Computed values

Compound; Space group; Method; Result
Co2Fe4SiSn; P-4m2, tetragonal; r2SCAN; DOS(E_F) (with SOC) 0.65 per eV per atom
Hf6CuZn5; Immm; r2SCAN; "DOS(E_F) (with SOC) 0.56 per eV per atom; cohesion energy calculated with SO coupling 4.15 eV/atom"
Hf2N6Sc3Ta; C2/m, monoclinic; r2SCAN; "DOS(E_F) (with SOC) 0.27 per eV per atom; cohesion energy calculated with SO coupling 7.00 eV/atom"
Ga6IrSr2; P-3m1, trigonal; r2SCAN; DOS(E_F) (with SOC) 0.31 per eV per atom
S3Se2TeY6; C2/m, monoclinic; r2SCAN; DOS(E_F) (with SOC) 0.32 per eV per atom
Fe4PdPt; F-43m; r2SCAN; DOS(E_F) (with SOC) 0.47 per eV per atom
Au2EuSi2; I4/mmm, tetragonal; r2SCAN; DOS(E_F) (with SOC) 0.58 per eV per atom
NbPtZr2; P4/mmm, tetragonal; r2SCAN; "DOS(E_F) (with SOC) 0.76 per eV per atom; cohesion energy calculated with SO coupling 6.22 eV/atom"
Pu3Rb4Se8Th; R-3m, rhombohedral; r2SCAN+rVV10; DOS(E_F) (with SOC) 0.61 per eV per atom
PdAg4Sn; C2/m; r2SCAN; DOS(E_F) (with SOC) 0.32 per eV per atom
GaPdSn; F-43m, cubic; r2SCAN; DOS(E_F) (with SOC) 0.32 per eV per atom
AuGe3Pt4Y2; P-4m2, tetragonal; r2SCAN; DOS(E_F) (with SOC) 0.51 per eV per atom
GaLa6Sb2; P-62m, hexagonal; r2SCAN+rVV10; DOS(E_F) (with SOC) 0.50 per eV per atom
Y3ZnSn3; C2/m; r2SCAN; DOS(E_F) (with SOC) 0.47 per eV per atom
SnZnZr4; P4/mcc, tetragonal; r2SCAN; DOS(E_F) (with SOC) 0.97 per eV per atom
Al3Hf2Rh; P63/mmc, hexagonal; r2SCAN; "DOS(E_F) (with SOC) 0.66 per eV per atom; cohesion energy calculated with SO coupling 5.42 eV/atom"
IrMnNi6; P4/mmm, tetragonal; r2SCAN; "DOS(E_F) (with SOC) 0.92 per eV per atom; cohesion energy calculated with SO coupling 4.72 eV/atom"
Ca3Np2PuN6; C2/m; r2SCAN; DOS(E_F) (with SOC) 0.42 per eV per atom
AuLa6Te5; C2/m, monoclinic; r2SCAN+rVV10; DOS(E_F) (with SOC) 0.44 per eV per atom
AuPd9Sb2; P4/mmm, tetragonal; r2SCAN; DOS(E_F) (with SOC) 0.44 per eV per atom
Ga2La3Pt6; Im-3m, cubic; r2SCAN; DOS(E_F) (with SOC) 0.61 per eV per atom
CrSn2; Fddd, orthorhombic; r2SCAN; DOS(E_F) (with SOC) 0.51 per eV per atom
V2W4Mo3; P-3m1; r2SCAN; DOS(E_F) (with SOC) 0.43 per eV per atom
SrPt; P63/mmc; r2SCAN; DOS(E_F) (with SOC) 0.30 per eV per atom
IrLaPtSn2; P4/nmm, tetragonal; r2SCAN; DOS(E_F) (with SOC) 0.60 per eV per atom
AuMn5Pd4; P4/mmm, tetragonal; r2SCAN; DOS(E_F) (with SOC) 0.20 per eV per atom
InNa3Se8U3; R-3m, rhombohedral; r2SCAN+rVV10; DOS(E_F) (with SOC) 0.27 per eV per atom
Ru2Rh2Pt; P-3m1; r2SCAN; "DOS(E_F) (with SOC) 0.98 per eV per atom; cohesion energy calculated with SO coupling 5.60 eV/atom"
Sr4Pt2Ga3; C2/m; r2SCAN; DOS(E_F) (with SOC) 0.39 per eV per atom
Al6CaPt; P4/mmm, tetragonal; r2SCAN; "DOS(E_F) (with SOC) 0.32 per eV per atom; cohesion energy calculated with SO coupling 4.12 eV/atom"
half-Heusler RuSbZr; -; r2SCAN; DOS(E_F) (with SOC) 1.33 per eV per atom
Al3GeLa2Pt4; P-4m2, tetragonal; r2SCAN; DOS(E_F) (with SOC) 0.55 per eV per atom